Simulation summary

We ran r²SCAN on the (0 0 1) surface of In$_5$PAs$_4$ [I4/mmm] (14.0 Å thick) and found that its mean nearest-neighbour distance is 2.785 Å, its distance between the top and bottom atomic planes of the slab is 11.34 Å and its minimum atomic pair distance r$_{min}$ is 2.739 Å.
When a nickel dopant on a cobalt site (NiCo) (site 1 of 7) in Co$_7$Ag$_5$Cu$_2$ [P3m1] (Ni doping level: 3.57%) is calculated with GGA-PBEsol, the density of states within about 0.4 eV of the Fermi energy is 0.757 states/eV per atom, the near-E$_F$ spin polarization is -56.88 %, the total spin moment m$_s$ of the cell is 46.66 Bohr magnetons and the highest spin moment of any atom is 1.773 Bohr magnetons.
When a neutral N vacancy (site 2 of 3) in Hf4Zr2C3N3 [Pmm2] (24-atom cell, from the pure elements) is calculated with DFT-LDA (remark: doubtful: it includes the strain energy of another functional's geometry), the ΔE$_f$ is 4.38 eV.
We ran HSE on V$_3$C$_2$ [P4/mbm] and found that its mean atomic volume is 9.0 Å^3/atom.
When ZnHgGe$_2$P$_3$As [P1] is calculated with SevenNet-l3i5+D3(BJ) (machine-learned potential), the shear modulus (VRH average) is 24.27 GPa, the aggregate Young's modulus Y (VRH) is 65.58 GPa, the maximum phonon frequency at Γ (simulation cell) is 346.5 cm⁻¹, the mixing enthalpy with respect to C2 Hg$_2$Ge$_2$P$_3$As and C2 Zn$_2$Ge$_2$P$_3$As is 6.461 meV atom⁻¹, the Poisson's ratio ν$_H$ in the Hill approximation is 0.351 and the longitudinal sound velocity v$_l$ (polycrystalline) is 4.379 km/s.
We ran HISS on In substituting for Cu in La2CuO4 [Cmce] (1 in 4) and found that its density of states within about 0.4 eV of the Fermi energy is 0.058 states/eV per atom.
When SbVO$_4$ [P2$_1$/c] is calculated with GGA-PBEsol (remark: not the ground state), the lowest zone-center optical phonon frequency (negative if imaginary) is 128.2 cm⁻¹.
We ran r2SCAN+rVV10 on the (1 0 0) surface of SrCuNiF$_6$ [C2] (8.1 Å thick) and found that its net spin moment is 0.33 μ_B/atom.